DFT results

third transition state in the aqueous oxidation of the Si-P bond of SiH2(OH)-PH2 (a cluster model of phosphorus-doped silicon) by H2O2, 3 further explicit waters, etchant at 1 mol/L, multistep oxidation; at this point: P-O forms, Si-P breaks, O-O breaks and 2 H transfers / ωB97M-V/SMD//B3LYP-D4 / Si–P(leaving group) Wiberg bond index 0.68 / IAO partial charge of the central Si 1.10 e / IAO charge on the leaving P -0.21 e